DFT results

Calculations on the N_{Si}-Au_{Si} associate in c-elemental silicon (charge +1, spin 1/2, about C1 symmetry, nucleus: Si with 4 Si at 2.35 to 2.36 Å, 3.76 Å from the atom with the most spin) with PBEsol on HSE06 geometries (remark: the isotropic part lacks core polarization) yield an isotropic ²⁹Si hyperfine coupling a of -16.1 MHz and an axial ²⁹Si hyperfine coupling b (A∥ = a + 2b) of -4.30 MHz. Calculations on the V_{Si}-V_{Ge} associate in zinc-blende Si₀.₅Ge₀.₅ (an ordered alloy, charge -1, spin 1/2, about C1 symmetry, nucleus: Si with 3 Ge at 2.41 to 2.50 Å, 4.42 Å from the atom with the most spin) with DD-PBE0 on HSE06 geometries (remark: the ground state is unsure; sensitive to the k-mesh; rough, as it's sensitive to the k-mesh; the isotropic part lacks core polarization) yield an isotropic ²⁹Si hyperfine coupling a of -87.5 MHz and an axial ²⁹Si hyperfine coupling b (A∥ = a + 2b) of -4.39 MHz. Calculations on a Mn_{Si} center in 4H-carborundum (4H polytype, charge -1, spin 2, on the quasi-cubic site of Si, about Cs symmetry, nucleus: Si with 4 C at 1.83 to 1.90 Å, 3.09 Å from the atom with the most spin, mean of 2 alike, the lower in isotropic coupling's size of 2 such) with PBEsol on HSE06 geometries (remark: the isotropic part lacks core polarization) yield an isotropic ²⁹Si hyperfine coupling a of -7.49 MHz and an axial ²⁹Si hyperfine coupling b (A∥ = a + 2b) of -0.56 MHz. With PBEsol on HSE06 geometries, we obtain for the F_{O}-F_{O} associate in α-quartz silicon dioxide (charge +1, spin 1/2, about C1 symmetry, nucleus: Si with 2 O at 1.58 Å and 2 F at 1.59 to 1.86 Å, 2.84 Å from the atom with the most spin) (remark: this charge is never the stable one; the isotropic part lacks core polarization) an isotropic ²⁹Si hyperfine coupling a of -164 MHz and an axial ²⁹Si hyperfine coupling b (A∥ = a + 2b) of -13.4 MHz. Calculations on a Cr_{Si} center in beta-trisilicon tetranitride (charge -2, spin 2, about Cs symmetry, nucleus: Si with 4 N at 1.66 to 1.75 Å, 3.01 Å from the atom with the most spin, mean of 2 alike) with hybrid DFT (HSE06) (remark: the isotropic part lacks core polarization) yield an isotropic ²⁹Si hyperfine coupling a of -7.05 MHz and an axial ²⁹Si hyperfine coupling b (A∥ = a + 2b) of -0.60 MHz.